Simulation summary

formula  case  method  remark  result
isolated slab with 5 metal-atom layers built from bulk P42/nmc HfO2 in the (101) orientation  indices based on a 3.6 × 3.6 × 5.2 Å unit cell, F substituted for 2 O per 45 Å² on each face, 2 F per O removed  r2SCAN+rVV10  not checked against measurements; it may have no barrier to the lower form; only metastable  effective coordination number in cation layer 1 (counted from the surface, mean of both faces) 5.5; effective coordination number in cation layer 2 (counted from the surface, mean of both faces) 6.2; effective coordination number in cation layer 3 (counted from the surface, mean of both faces) 6.4
free-standing (101) slab of polar orthorhombic (Pca21) ZrO2 with 8 cation layers  c as the polar axis, biaxial strain of +3%, OH⁻/H⁺ adsorbed on the positive/negative polar surfaces, 1 each per 39 Å²  r2SCAN+rVV10  not checked against measurements  effective coordination number in cation layer 1 (counted from the polarization's positive face) 5.6; effective coordination number in cation layer 2 (counted from the polarization's positive face) 6.0; effective coordination number in cation layer 3 (counted from the polarization's positive face) 6.7; effective coordination number in cation layer 4 (counted from the polarization's positive face) 6.6; effective coordination number in cation layer 5 (counted from the polarization's positive face) 6.6; effective coordination number in cation layer 6 (counted from the polarization's positive face) 6.5